Computed values

sulvanite Cu3VS4 [P-43m], neutral Cu vacancy, Cu-rich by r²SCAN → defect formation energy 1.29 eV